GFN1-xTB (tight binding) gives HfZr3S2Se6 (space group Pm) (uniaxial strain ε = -3% along [010]) (remark: doubtful: it relaxed to a cell whose proportions differ from the given one's by over 8%) an average volume per atom of 23.7 Å^3/atom.
HSE06@PBE predicts that CdGeO2 (space group P4mm) (under 1 GPa) has a calculated direct band gap of 1.765 eV.
WC gives BaCaNb2O6 (space group Fm-3m) an average DOS within approximately ±0.2 eV of the Fermi level of 0.251 states/eV per atom.
GFN1-xTB (tight binding) gives In2PAs (space group C2) (remark: without LO-TO splitting) a highest optical phonon frequency at Γ of 336 cm-1.
SevenNet-l3i5 (machine-learned potential) predicts that w-BN (space group P6_3mc) has a second-order elastic constant C44 of 243.3 GPa, a Hill-averaged Poisson ratio of 0.206, a Vickers hardness (empirical model) of 41.93 GPa, a polycrystalline longitudinal sound velocity of 14.73 km s⁻¹, a polycrystalline transverse sound velocity of 8.966 km s⁻¹ and an elastic Debye temperature θ_D of 1626 K. When it is measured, the Knoop hardness is 3400 kgf/mm² (wurtzite), the longitudinal speed of sound is 16000 m/s (wurtzite, orientational average, inelastic X-ray scattering), the transverse speed of sound is 11450 m/s (wurtzite, orientational average, inelastic X-ray scattering) and the Debye temperature is 1460 K (w-BN (wurtzite)). When BN (cubic, F-43m) is measured, the Poisson's ratio is 0.121 (298 K, isotropic aggregate average from single-crystal elastic constants).
SevenNet-0 (machine-learned potential) gives TaNbO4 (space group Cmmm) a formation energy of -2.56 eV atom⁻¹.
DFT (PBE) gives MnFe2Ni3 (space group Pmma) (uniaxial strain ε = -0.75% along [001]) an average volume per atom of 11.6 Å^3/atom.
PET-OMat-S (machine-learned potential) predicts that LiPtF6 (space group R-3) (-0.75% biaxial strain in the (0001) plane) has an average volume per atom of 13.2 Å^3/atom.